r2SCAN+U run on Li4Mn3Cr(PO4)4 in No. 6 finished: electron effective mass along the b axis = 1.6 mₑ, electron m* (∥ a) = 49 mₑ
r²SCAN run on monazite-type LaAsO4 in P21/c finished: mn* at 3° to the bc-plane normal = 0.56 mₑ, electron effective mass along the b axis = 0.59 mₑ, me* at 3° from c = 0.63 mₑ
r²SCAN run on NaAlF4 in No. 14 finished: me* at 17° from the ab-plane normal = 0.56 mₑ, me* perpendicular to that axis = 0.57 mₑ
r2SCAN+U run on Na2Ni2FeO6 in No. 12 finished: electron effective mass along the b axis = 8.3 mₑ, effective electron mass at 6° to the a direction = 12 mₑ
r2SCAN+U run on K2MoF5 in C2/c finished: electron effective mass along c = 0.48 mₑ, electron effective mass along the b axis = 2.3 mₑ, effective mass of electrons normal to the (100) plane = 3.0 mₑ
r2SCAN+rVV10 run on C12H14Br2CdN2 in P21/c finished: me* at 15° from c = 2.6 mₑ, mn* at 15° to the bc-plane normal = 5.2 mₑ, electron effective mass along the b axis = 13 mₑ
r²SCAN run on Rb2BeGeO4 in No. 70 finished: electron m* (∥ a) = 0.42 mₑ, electron effective mass along the b axis = 0.45 mₑ, electron effective mass along c = 0.50 mₑ
r2SCAN+rVV10 run on C11H13NO in No. 4 finished: electron effective mass along the b axis = 6.1 mₑ, effective electron mass at 4° to the a direction = 8.3 mₑ, me* at 4° from the ab-plane normal = 38 mₑ
r²SCAN run on rhombohedral CdTiO3 finished: in-plane electron effective mass m*ab = 3.8 mₑ, electron effective mass along c = 1.3 mₑ
r2SCAN+rVV10 run on C8H9NO5S in No. 2 finished: mn* at 13° to the bc-plane normal = 1.7 mₑ, me* at 9° from c = 3.6 mₑ, electron effective mass at 16° from the b axis = 4.5 mₑ
r²SCAN run on BaYb2O4 in No. 62 finished: electron effective mass along the b axis = 19 mₑ
r2SCAN+rVV10 run on C12H9BrN2O in No. 2 finished: electron effective mass at 8° from [01−1] = 4.1 mₑ, electron effective mass at 18° from [1−1−1] = 5.8 mₑ, electron effective mass at 27° from [111] = 7.7 mₑ